At the r2SCAN ΔSCF on r2SCAN+rVV10 geometries level, an N atom (in C9H17HfN2; bonded to 2 C and Hf; N-C 1.45 to 1.46 Å, N-Hf 2.04 Å) of reacted HfCp(NMe2)3 (split into C9H17HfN2 (on O) and C2H6N (on Sn)) on bare rutile SnO2(110) (coverage 0.78 per nm²) (remark: not checked against measurements; other products may be lower) shows a core-level N 1s binding-energy shift (relative to N bonded to 2 C and Hf in gaseous HfCp(NMe2)3, a mean over 3 such atoms) of 1.04 eV, an initial-state part of the N 1s shift (relative to N bonded to 2 C and Hf in gaseous HfCp(NMe2)3, a mean over 3 such atoms) of 2.16 eV and a final-state (screening) part of the N 1s shift (relative to N bonded to 2 C and Hf in gaseous HfCp(NMe2)3, a mean over 3 such atoms) of -1.12 eV.
According to HSE06, aluminum-site vanadium in α-alumina [R-3c] (charge -1, spin 3/2, about C3 symmetry, nucleus: Al with 6 O at 1.84 to 2.01 Å, 2.78 Å from the atom with the most spin, mean of 3 alike) (remark: the isotropic part lacks core polarization) has a principal ²⁷Al hyperfine value (smallest in size) of 0.29 MHz, a principal ²⁷Al hyperfine value (middle in size) of 0.35 MHz and a principal ²⁷Al hyperfine value (largest in size) of 2.83 MHz.
According to r²SCAN, interstitial Na at the Si core of the Lomer edge dislocation in SiC [F-43m] (Burgers vector 1/2⟨110⟩, line along ⟨110⟩, glide plane (001), core structure: 5/7 ring, one defect per 12.3 Å of line) (remark: the crystal between the cell's cores is strongly sheared) has a distance from Na to its nearest atom (at the core, charge +1) of 2.17 Å, a Löwdin charge of Na (at the core, charge +1) of 0.75 e, a distance of its best site from the core's centre (charge +1) of 0.2 Å and an excess Voronoi volume of its best site in the clean core (charge +1) of 16.8 %.
According to r2SCAN+rVV10 with PBEsol's Born charges and ε∞, perovskite CaTiO3 with 1 Mg and 2 Nb both substituting for Ti per 8 formula units (lowest arrangement found, stress-free, space group P1, pseudocubic axes a ≤ b ≤ c, single domain at 0 K and fixed strain) (remark: this method missed its lab check; the cell is polar, so this may be a frozen ferroelectric's response; r2SCAN+rVV10 overestimates undoped CaTiO3's permittivity) has a mean static permittivity of 154, a static permittivity along a of 155, a static permittivity along b of 212 and a static permittivity along c of 95.4.
At the RPBE level, an ordered alloy formed by replacing 1 out of every 16 Ge atoms with Zn in germanium [Fd-3m] (neutral Ge15Zn cell of symmetry F-43m, in shear on (111) along [11-2], other stresses relaxed) (remark: not checked against measurements; earlier instabilities weren't tested) shows an ideal shear strength (first peak of the true stress) of 4.47 GPa, an engineering shear strain at the peak stress of 28 % and a change in the ideal shear strength from the pure host's of -9.5 %.
According to DD-r2SCAN, the complex formed by an indium-site vacancy and indium-site molybdenum in c-indium oxide (on the In site with 6 O neighbours at a mean 2.19 Å and the In site with 6 O neighbours at a mean 2.19 Å, net spin 1 μB at charge +3 and 0 μB at charge +2) (remark: one charge is never the lowest (negative U); the host also self-traps holes; such barriers missed their lab check, and real ones can be far lower) has a Marcus capture barrier (hole capture at charge +2) of 0.02 eV.
According to rev-vdW-DF2, an ordered monolayer of the phosphonic acid C4H11O3P (R-PO(OH)2 → RPO3H* + H*, R = butyl, H* on a surface anion) on bare RuO2(110) surface (3.4 molecules per nm², 2 per cell) (remark: not checked against measurements; r2SCAN+rVV10's magnetism here may be an artefact; a proton has passed between the heads, so the equation gives their average form; without spin, though the layer may be magnetic) has a reaction energy per molecule (from the uncoated surface and the gas, negative if favourable) of -3.29 eV and a reaction energy per area (from the uncoated surface and the gas, negative if favourable) of -11.2 eV/nm².
According to ωB97X-D3(BJ), gaseous PtH(CH3)2(cod)Br (cod: 1,5-cyclooctadiene) has a dipole moment of 6.62 D.
According to r2SCAN+rVV10//rev-vdW-DF2, the reaction Si2Cl6* → SiCl2SiCl3* + Cl* on Si-terminated C54-TiSi2(111) precovered with 5.1 I per nm² (1.36 nm² cell) (remark: the same calculation in rev-vdW-DF2 missed its lab check on clean surfaces' barriers; the layer rearranges into a higher form than its reference, and a lower one may exist; only an estimate, as no saddle converged; it binds differently on the clean surface) has an energy of the transition state less that on the clean surface, both relative to the gas of 1.99 eV.
At the RPBE level, zinc at the coincidence-lattice interface between the (111) face of Cu and the (0001) face of Ti (one solute atom per 0.66 nm², matched at 4:3 surface cells, rotated by 30°, Ti strained by -0.6% and -0.6%) (remark: not checked against measurements; an idealized interface, with no sites tried inside the Ti) shows a segregation energy from a substitutional site in bulk Cu (negative if bound) (most stable site) of -0.02 eV.
At the r2SCAN with a full core hole level, an O atom (neighbours Ga at 1.84 Å (which has 4 O), Ga at 1.88 Å (5 O), Ga at 1.95 Å (6 O)) in Ga2O3 (amorphous) (defect-free, quenched sample 6, 1 eV broadening, energy scale calibrated to ZnO's measured peak) (remark: not checked against measurements; a learned potential made the glass) shows a peak cross-section of the O K-edge absorption (1st of 2 peaks) of 0.98 Mb and a peak cross-section of the O K-edge absorption (2nd of 2 peaks) of 1.01 Mb.
At the rev-vdW-DF2 on r2SCAN+rVV10 geometries level, one H2O molecule in amorphous phase of TiO2 (at one cell's bottleneck, in a ring of 7 Ti and 7 O atoms, centred 1.6 Å from the nearest atom of the undisturbed glass, closest contact H to O 1.48 Å) (remark: not checked against measurements; a learned potential made the glass; bonds of the glass change; for the intact gas, which may also react with the glass; a lower path may be missing) shows a barrier to permeation (highest point of the easiest path through the glass, relative to the free gas) of 1.75 eV and a barrier to diffusion (highest point of the easiest path through the glass, relative to the lowest site) of 2.27 eV.
According to DD-RSH-CAM, arsenic-site silver in α-arsenic triselenide (on the 4e site with 3 Se neighbours at a mean 2.42 Å) (remark: a further charge may be stable) has a highest stable charge of 2 e and a lowest stable charge of -2 e.
According to r2SCAN+rVV10, a C atom (in C2H5O; bonded to 3 H and C) of the adsorbed product of the step OH* + EtOH → OEt* + H2O on (0001) face of wurtzite-structure ZnO after hydroxylation, carrying 5.6 OH bridges per nm² (coverage 0.92 per nm²) (remark: the slab has an unscreened polarization field; the product may have lower forms) has a shortest bond length C-H of 1.09 Å, a longest bond length C-H of 1.10 Å, a bond length C-C of 1.52 Å and a height above the adsorbate-free surface's top heavy atom of 2.0 Å.
At the DD-PBE0 level, interstitial O in amorphous In-Ga-Zn oxide (In:Ga:Zn = 1:1:2) (at a site where it rests at charge 0 as a peroxide ion, with O bonded to Zn at 1.97 Å, In at 2.17 Å, and O bonded to Zn at 2.06 Å, Zn at 2.06 Å, Zn at 2.41 Å) (remark: a learned potential made the glass; not checked against measurements, and a related check on crystals missed; a single hole may be bound too weakly; one site in one model) shows a transition level below conduction band (0/-1) of 0.71 eV, a transition level below conduction band (-1/-2) of 1.77 eV, a transition level above valence band (0/-1) of 2.84 eV and a transition level above valence band (-1/-2) of 1.77 eV.
According to PBE0-D3(BJ)/SMD//B3LYP-D4, rupture of the Ti–O bond of Ti(OH)3-OTi(OH)3 (a molecular model of TiO2) on attack by acetic acid in water (3 further explicit waters, etchant at 1 mol/L, a path on which the metal first binds the new group) (remark: this method missed its lab check; no saddle was found, so a constrained structure stands in for it; includes the metal's uptake of water; the metal may hold too few waters; forms with a further bridge, which can be much lower, were left out) has a Gibbs energy of the third transition state relative to the separated reactants (Ti-O breaks, 25 °C) of 27.1 kJ/mol.
At the HSE06 level, Pb on Mg's site in rutile MgF2 [P42/mnm] shows a distance from the Pb atom to its nearest neighbour, F (charge -1) of 2.32 Å, a displacement of the Pb atom from the lattice site (charge -1) of 0.09 Å, a distance from the Pb atom to its nearest neighbour, F (charge -2) of 2.44 Å and a displacement of the Pb atom from the lattice site (charge -2) of 0.65 Å.
At the HSE06 on r2SCAN geometries level, a Zn atom (bonded to 4 O; 1.89 Å from the defect) at an O vacancy (charge +2; the missing O was bonded to 2 In and 2 Zn; nearest metals Zn at 1.9 Å, In at 1.9 Å, Zn at 2.0 Å, In at 2.5 Å and Zn at 3.0 Å) in a-In-Zn-O (cation ratio In:Zn = 1:2) (remark: such values missed their lab check; a learned potential made the glass) shows a quadrupole coupling C_Q of ⁶⁷Zn of -19.3 MHz.
At the HSE06 level, interstitial Mn in zinc-blende GaSb [F-43m] (remark: an unsure finite-size correction; a lower state may be missing; spin-orbit coupling matters here, and is left out; less sure for a partly filled d or f shell; this method missed its lab check) shows a transition level above valence band (+2/+1) of 0.60 eV and a transition level below conduction band (+2/+1) of 0.28 eV.
At the r2SCAN+rVV10//rev-vdW-DF2 level, the elementary step AlF2I* → AlF2* + I* on D0₂₃-type ZrAl3(110) with Al termination (remark: the same calculation in rev-vdW-DF2 missed its lab check) shows an activation barrier from the adsorbed reactant of 0.10 eV and an energy of the transition state relative to the gas-phase reactant of -2.55 eV.
According to HSE06 (relaxed in HSE06), a single added water, H₂O or 2OH, in amorphous In–Ga–O (In:Ga = 3:1 at.) (at a site beside a void where it rests at charge 0 as two hydroxyls, with O bonded to Ga at 2.17 Å, In at 2.21 Å, In at 2.29 Å, and O bonded to In at 2.16 Å, In at 2.19 Å, In at 2.35 Å) (remark: a learned potential made the glass; not checked against measurements, and a related check on crystals missed; one site in one model) has an energy as two hydroxyls less that as the whole molecule of -1.22 eV.
According to r²SCAN, interstitial H near the Al2O3/Al0.25Ga0.75N(0001) interface (5.1 Å into the amorphous Al2O3 from interface 1, the Ga face, (0001), of Al0.25Ga0.75N against Al2O3, bonded to 1 O at charge +1, bonded to 2 Al at charge -1, Fermi level at the VBM of Al0.25Ga0.75N, against H2 molecules) (remark: one site in one model; the H stays a proton, with its electrons on the stack's own atoms; not checked against measurements) has a formation energy (charge 0) of 2.19 eV.
According to HSE06-D3(BJ)//r2SCAN+rVV10, a neutral Sb atom on Si's site in Si(001)-(2×1):H (2.36 nm² cell) (remark: a state is metallic, and so sensitive to the k-mesh; its electronic state is in doubt; its k-points omit Γ, so the gap may be too wide) has a calculated gap of the thin slab with its surface states (with Sb in the top atomic layer) of 0.05 eV, a calculated gap of the thin slab with its surface states (with Sb in the third atomic layer (between the dimer rows)) of 0.08 eV, a calculated gap of the thin slab with its surface states (with Sb in the third atomic layer (under a dimer row)) of 0.08 eV, a calculated gap of the thin slab with its surface states (with Sb in the fourth atomic layer (between the dimer rows)) of 0.05 eV, a calculated gap of the thin slab with its surface states (with Sb in the fourth atomic layer (under a dimer row)) of 0.05 eV and a calculated gap of the thin slab with its surface states (with Sb in the sixth atomic layer) of 0.05 eV.
At the RPBE on rescaled r2SCAN geometries level, a free-standing 1.22 nm thick (100) film of PtAl [P213] (10 atomic layers, both faces Al/Pt-terminated and cut 0.92 Å above the next Al/Pt layer, with 4.2 F atoms/nm² adsorbed in an ordered layer on the top face) (remark: not checked against measurements) shows an adsorption energy per F atom (against ½ F2, negative if bound, without zero-point energy) of -3.76 eV.
At the rev-vdW-DF2 level, NbI5 adsorbed on Si-terminated NbSi2(10-12) precovered with 7.8 Cl per nm² (1.53 nm² cell) (remark: the surface itself rearranges; the layer rearranges into a lower form than its reference; an adsorbed state may be short-lived; it may split as it lands; the layer has a lower arrangement that the search missed) shows a longest Nb-I bond length within the adsorbate of 2.72 Å.
According to HSE06, the complex formed by tellurium at a substitutional site and germanium at a substitutional site in diamond cubic silicon (charge +1, spin 1/2, about C3v symmetry, nucleus: Si with 4 Si at 2.35 to 2.36 Å, 8.17 Å from the atom with the most spin, mean of 6 alike) (remark: probably depends on the cell's size; sensitive to the k-mesh) has a net spin on the atom (in its Voronoi cell) of 0.005 electrons, a net s spin on the atom (in its PAW sphere) of 0.002 electrons and a net p spin on the atom (in its PAW sphere) of 0.001 electrons.
At the HISS + one-dimensional multiphonon theory with HSE06 coupling level, hafnium-site titanium in hafnium silicate [I4_1/amd] (net spin 1 μB at charge -1 and 2 μB at charge -2) (remark: the carrier changes its orbital on the way; from an extrapolated curve; the repulsion is overstated; such values missed their lab check badly, and real capture can be far faster) shows a direct multiphonon capture cross-section at 300 K (electron capture at charge -1) of 1.8e-19 cm².
At the r2SCAN + Kubo-Greenwood on PBEsol geometries level, randomly placed Ir atoms on Ni sites in NiSi [Pnma] (12.0 per 100 lattice sites, or 24% of the Ni sites, atoms at rest, averaged over directions) (remark: over 15% unsure, as the sampled cells differ) shows a residual resistivity of 80.6 μΩ cm and a residual resistivity per defect concentration of 6.7 μΩ cm per % of sites.
According to r2SCAN+rVV10, monoclinic (P21/c) HfO2 with Al on 6.25% of the cation sites, Gd on 6.25% of the cation sites and compensating vacancies on 3.12% of the O sites (stress-free, one quasi-random Hf28Al2Gd2O62 cell) (remark: not checked against measurements) has a Hill bulk modulus of 182 GPa and a Hill shear modulus of 79 GPa.
At the harmonic transition-state theory on RPBE//rev-vdW-DF2 level, the reaction Ru(dmbd)(CO)3* + O* → Ru(CH3C(CH)C(CH2)CH3)(CO)3* + OH* on Ru(10-15) precovered with 5.9 O per nm² (1.69 nm² cell, dmbd: 2,3-dimethylbutadiene) (remark: the layer rearranges into a higher form than its reference, and a lower one may exist; the search may have missed a lower arrangement of the layer; only an estimate, as no saddle converged; may be too fast, as any rise to the separated fragments isn't counted) shows a log10 of the forward rate constant in s⁻¹ (200 °C, per site at unit coverages) of -8.2, a log10 of the forward rate constant in s⁻¹ (300 °C, per site at unit coverages) of -4.4 and a log10 of the forward rate constant in s⁻¹ (400 °C, per site at unit coverages) of -1.7.
At the ωB97M-V/C-PCM//B3LYP-D4 level, the aqueous cleavage of the Si-H bond of Si-H at a corner of a ten-atom cage cut from silicon and capped with H, as on a (111) face (a cluster model of silicon) by HF with H3O⁺ (3 further explicit waters, etchant at 1 mol/L, its parts already together, direct path with no adduct) (remark: this method missed its lab check) shows a Gibbs energy barrier at 25 °C (largest rise from the reactants or any minimum reached first) of 160.1 kJ/mol and a log10 of the Eyring rate per bond in s⁻¹ (25 °C, 1 mol/L of preassociated etchant) of -15.3.
According to ωB97M-V//r2SCAN+rVV10, the reaction Sc(HCOO)* + 2 F* → Sc vacancy + ScF2(HCOO)(g) at a top Sc atom (originally bonded to 6 F) on six-coordinated surface site of ScF3(100) (1.62 nm² cell) (remark: not checked against measurements; includes a rearrangement of the surface; the vacancy's form may be peculiar to r2SCAN+rVV10) has a desorption energy of the etch product of 5.04 eV.